Crystal, Symmetry, Case, Theory, Result
Au3Pd, No. 25, -, DFT-LDA, DOS near E_F (about ±0.2 eV) 0.350 states/eV per atom; mean Fermi velocity ⟨v_F⟩ 8.530 10⁵ m/s
Sr2H2O2ClBr, P3m1, -, SevenNet-0 (machine-learned potential), lowest zone-center optical phonon frequency (negative if imaginary) 37.06 1/cm
V2GaC, R3m, on the lattice of Ta2GaC, DFT (PBEsol), phonon resistivity ρ_ph perpendicular to c at T = 300 K 30.90 uOhm cm; c-axis electron-phonon resistivity at 300 K 86.42 uOhm cm; electron-phonon coupling parameter 0.356; electron mean free path λ (300 K) 3.920 nm
B2NP, No. 115, biaxially strained by +1.2% in the (110) plane, DFT (PBEsol), "lowest zone-center optical phonon frequency (negative if imaginary) 253.2 1/cm; average lattice thermal conductivity at 300 K 79.18 W/m-K; lattice thermal conductivity perpendicular to the c axis at 300 K 86.40 W/m-K; c-axis phonon thermal conductivity κ_ph at T = 300 K 64.73 W/m-K; κ_l,avg (300 K, no isotope scattering) 83.33 W/m-K"
CuGePS, No. 160, -, HSEsol, computed minimum vertical band gap 0.761 eV
Pb5SSe3Te, No. 107, -, HISS, computed electronic band gap 0.9 eV
TiCo4Pt, No. 216, -, EAM (force field), isotropic aggregate V_P 5.378 km s⁻¹; transverse elastic wave velocity in the polycrystal 2.662 km s⁻¹; θ_D from the mean sound velocity 382.5 K
Sr2P2O7, C2/m, -, DFT (PBEsol), E_f -2.8 eV/atom